Computed values

compound; space group; system; method; result
Sc5MoTcC7; Amm2, #38; -; r²SCAN; formation energy per atom -0.58 eV/atom
Ba2Pb; P6_3/mmc, #194; -; HSE06 with spin-orbit coupling; "HSE06+SOC band gap 0.00 eV; E_inv (HSE06, negative for inverted bands) -1.16 eV; topologically nontrivial band gap calculated with HSE06 0.00 eV"
YTiRuO6; P2/c, #13; -; HSE; V/N 12.1 Å³ per atom
(NO)(B2F7); P1, #1; -; the Bethe-Salpeter equation for an X-ray absorption spectrum (on r²SCAN's bands); σ_abs at the first O K-edge XAS peak (BSE) 10.14 Mb
CsTlZnSiTe4; C2/c; (010) surface; r²SCAN; ionisation energy 5.42 eV
Bi2Ga2Al2O9; Pbam; -; HSEsol; V/N 12.1 Å³ per atom
ZnSc8Hf6N15; C2/m, #12; -; r²SCAN; "shear modulus 172 GPa; Young's modulus (Y) 415 GPa"
CsLi3Mg3Bi2Se2; I-4m2; -; r²SCAN+rVV10; V/N 26.6 Å³ per atom
TcAlGe; I4mm; -; r²SCAN; formation energy per atom -0.46 eV/atom
Al15Si4; I-43d, #220; -; r²SCAN; "degree of current spin polarization (negative when minority-spin dominated) 0.00 %; min. plasma freq. over all directions 6.00 eV; largest principal value of the plasma frequency tensor 6.00 eV; product of bulk resistivity and electron mean free path 11.1 10⁻¹⁶ Ω m²; resistivity times electron mean free path along the axis where the product is smallest 11.1 10⁻¹⁶ Ω m²; ρλ along the worst axis 11.1 10⁻¹⁶ Ω m²"
VRh3(110) surface; Pm-3m, #221; -; r²SCAN; surface formation energy 2.82 J/m^2
Nb3Fe4ZnSb4; R3m, #160; -; r²SCAN; "maximum magnetic moment on an individual atom 1.69 μ_B; spontaneous magnetization 0.00 T; unsigned degree of spin polarisation at E_F 0.00 %; lowest energy among non-FM spin configurations, referenced to FM -21.4 meV per magnetic atom"
ScNb2C2N; I4/mmm; -; r²SCAN; net magnetization 0.00 μB per atom
HgTe6; C2/c, #15; -; r²SCAN+rVV10; "crystal density 6.96 g/cm³; decomposition energy (negative if stable) 16 meV per atom; cohesive energy E_c 2.26 eV/atom"
CaBeB2O5; C2, #5; -; GW (G0W0@r²SCAN); theoretical band gap E_g 8.55 eV
TiWRe2; R-3m; (01-15) surface; GGA-PBEsol; surface formation energy 3.68 J/m^2
Zr2SiN4; Fd-3m; -; r²SCAN; B_0 240 GPa
Ag2BeSiTe4; I-4, #82; temperature: 300; r²SCAN; "κ_L along the highest-κ direction at 300 K (r2SCAN, BTE) 1.67 W m⁻¹ K⁻¹; average LTC at 300 K excluding isotope scattering, from r2SCAN Boltzmann transport calculations 1.61 W m⁻¹ K⁻¹; 4ph scattering rate Γ_4ph normalised by the total rate for heat-carrying modes at 300 K (BTE with r2SCAN force constants) 19.1 %; Λ_50 at 300 K (phonon BTE, r2SCAN) 58.5 nm; a-axis lattice thermal conductivity at 300 K (r2SCAN, phonon BTE) 1.67 W m⁻¹ K⁻¹; r2SCAN lattice thermal conductivity κ_L in the b direction at 300 K from the phonon Boltzmann equation 1.67 W m⁻¹ K⁻¹"
WRe8C; P-6m2, #187; -; r²SCAN; formation energy per atom 0.04 eV/atom
MgHfAgB3; R-3m, #166; -; r²SCAN; net magnetization 0.00 μB per atom
CdZnI4; I4_1cd, #110; -; r²SCAN+rVV10; formation energy per atom -0.67 eV/atom
Cu7Ni2Te12; P-31m, #162; -; r²SCAN+rVV10; "shear modulus 9 GPa; Young's modulus (Y) 26 GPa"
ScAsSe3; R3m, #160; -; HSE; theoretical band gap E_g 1.42 eV
defect chalcopyrite manganese thiogallate; -; -; HSE06 with independent particles; "constringence from HSE06 hybrid-functional bands 18.3; HSE06 high-frequency dielectric constant in the independent-particle approximation 4.99; optical absorption coefficient at 193 nm (HSE06 bands) 85.28 per μm"